Calculated properties

Q: What does DFT (r2SCAN) give for an O atom (bonded to 2 Ga and 1 Zn; 2.84 Å from the defect) at interstitial H (charge -1; as H on metal; nearest metals Zn at 1.6 Å, In at 2.2 Å, Zn at 2.6 Å, Ga at 2.7 Å and Ga at 3.1 Å) in amorphous 1:3:6 indium-gallium-zinc oxide (remark: not checked against measurements; a learned potential made the glass; usually not the lowest form at this charge; includes a lasting rearrangement of the glass; without the cell's charged background, about 0.2 eV higher per unit of positive charge; with the core hole its sign may differ)?
A: The initial-state O 1s core-level binding energy shift relative to the O average in the defect-free film is 0.09 eV and the ΔEB(O 1s, initial state) with respect to the same site in the defect-free cell is -0.09 eV.

Task: estimate the DFT (r2SCAN) result for an O atom (of a hydroxyl; neighbours Ga at 2.04 Å (which has 6 O), In at 2.32 Å (5 O), In at 2.39 Å (6 O); H at 0.971 Å; 0.97 Å from the defect) at interstitial H (charge +1; as a hydroxyl; nearest metals Ga at 2.4 Å, In at 2.6 Å, Ga at 2.9 Å, In at 2.9 Å and In at 3.1 Å) in In-Ga-O in the amorphous phase (In:Ga at. ratio 2:1) (remark: not checked against measurements; a learned potential made the glass; without the cell's charged background, about 0.2 eV higher per unit of positive charge; with the core hole its sign may differ).
Answer: initial-state O 1s core-level binding energy shift relative to the O average in the defect-free film 1.06 eV and ΔEB(O 1s, initial state) with respect to the same site in the defect-free cell 1.62 eV

Q: What does DFT (r2SCAN) give for an O atom (bonded to 2 Ga and 1 Zn; 2.79 Å from the defect) at an O vacancy (charge +2; the missing O was bonded to 2 Ga and 1 Zn; nearest metals Zn at 2.1 Å, Ga at 2.4 Å, Ga at 2.6 Å, Ga at 2.9 Å and Ga at 3.2 Å) in Ga-Zn-O in the amorphous phase (Ga:Zn at. ratio 5:1) (remark: not checked against measurements; a learned potential made the glass; without the cell's charged background, about 0.2 eV higher per unit of positive charge; with the core hole its sign may differ)?
A: The initial-state O 1s core-level binding energy shift relative to the O average in the defect-free film is 0.35 eV and the ΔEB(O 1s, initial state) with respect to the same site in the defect-free cell is 0.29 eV.

Task: estimate the DFT (r2SCAN) result for an O atom (bonded to 3 In; 2.93 Å from the defect) at interstitial H (charge +1; as a hydroxyl; nearest metals Ga at 2.3 Å, In at 2.4 Å, In at 2.6 Å, Ga at 2.7 Å and In at 2.9 Å) in amorphous In-Ga oxide (In:Ga = 1:2) (remark: not checked against measurements; a learned potential made the glass; without the cell's charged background, about 0.2 eV higher per unit of positive charge; with the core hole its sign may differ).
Answer: initial-state O 1s core-level binding energy shift relative to the O average in the defect-free film -0.31 eV and ΔEB(O 1s, initial state) with respect to the same site in the defect-free cell 0.02 eV